First-principles data

Ag2GeTe3 (Cc, no. 9) / SevenNet-0 (machine-learned potential) (remark: without LO-TO splitting) / top zone-centre optical mode: 207 cm⁻¹